Formula; System; Theory; Remark; Classical ΔEb for nonradiative electron capture at charge 0 [eV]
quartz-type germanium oxide; indium incorporated on the germanium sublattice (InGe); DD-RSH-CAM; this method missed its lab check on levels; 1.26